Calculated properties

Task: estimate the r2SCAN+U result for orthorhombic AlCuCsF6 in Pnma, no. 62.
Answer: largest spin moment within a sphere 0.82 μB and best other order less best altermagnet 0.0 meV per magnetic atom

Q: What does r2SCAN+rVV10 give for monoclinic AuPd2F6 in C2/m, no. 12?
A: The largest spin moment within a sphere is 0.51 μB.

Q: What does r2SCAN meta-GGA give for La4Co3RuSi4 in P-4m2?
A: The largest spin moment within a sphere is 0.88 μB.

Q: What does r2SCAN meta-GGA give for trigonal HgKRbF6 in P3m1, no. 156?
A: The largest spin moment within a sphere is 0.57 μB.